Simulation summary

Task: estimate the WC result for SbO2 (I41/amd).
Answer: theoretical band-gap energy 0.00 eV
In the lab, SbO2 (phase not stated) shows an optical gap of 2.95 eV (UV spectroscopy).

Task: estimate the DFT-PBE result for InTlClBr (P4mm) (+1% uniaxial strain along [001]).
Answer: cell volume per atom 31.9 Å³ per atom

Q: What does SevenNet-0 (machine-learned potential) give for ordered Ta0.8Nb0.2C (R-3m) (+1% biaxial strain in the (0001) plane)?
A: The energy difference ΔE with respect to the unstrained lattice is 2.754 meV/atom and the average in-plane stress (tensile positive) is 3.878 GPa.

Task: estimate the DFT-PBEsol result for HfZrN (Cmmm) (+2% uniaxial strain along [010]).
Answer: cell volume per atom 15.6 Å³ per atom

Task: estimate the MACE-MPA-0 (machine-learned potential) result for NbNiAl2 (I-4m2) (-1% uniaxial strain along [100]).
Answer: energy difference ΔE with respect to the unstrained lattice 0.046 meV/atom and uniaxial stress σ (positive in tension) -0.101 GPa

Task: estimate the rev-vdW-DF2 result for ordered AlSe0.75S0.25 (P3m1).
Answer: effective mass of electrons 0.49 m₀

Q: What does Tersoff (force field) give for ordered Si0.125Ge0.875 (P3m1) (remark: without LO-TO splitting)?
A: The ω_max(Γ) is 424 cm⁻¹.

Task: estimate the PET-OMat-S (machine-learned potential) result for Sn3Ga (Fm-3m).
Answer: cell volume per atom 26.0 Å³ per atom

Task: estimate the PET-OMat-S (machine-learned potential) result for L12 Pt3Mn.
Answer: shear modulus (VRH average) 74.18 GPa, modulus of elasticity (Hill average) 196.8 GPa, single-crystal elastic constant C11 254.7 GPa, single-crystal elastic constant C12 156.4 GPa, single-crystal elastic constant C44 97.71 GPa and Poisson's ratio (Hill) 0.327

Task: estimate the PET-OMat-S (machine-learned potential) result for Al2CuCo2Ir (P-4m2).
Answer: formation enthalpy 0.06 eV per atom

Task: estimate the B3LYP result for ScGe2SbTe5 (P3m1) (remark: doubtful: the step to a band edge, which was taken from another method's bands, may not hold here).
Answer: theoretical band-gap energy 1.09 eV

Task: estimate the optB88-vdW result for a sheet of ordered MoTe1.5S0.5 (+2.4% biaxial strain in its plane).
Answer: theoretical band-gap energy 0.63 eV

Q: What does DFT-PBE give for TiHfPb2O6 (P4/mmm)?
A: The theoretical band-gap energy is 1.68 eV.

Q: What does DFT-PBEsol give for CuGd2O4 (I4/mmm)?
A: The magnetic moment is 1.99 μB per atom.

Task: estimate the HSE06@PBE result for In4TeSeS2 (P3m1) (+1% biaxial strain in the (0001) plane).
Answer: theoretical band-gap energy 0.67 eV

Q: What does DFT-r2SCAN give for CoKCs2O3 (P21/c)?
A: The maximum spin magnetic moment on a single atom is 2.860 Bohr magnetons.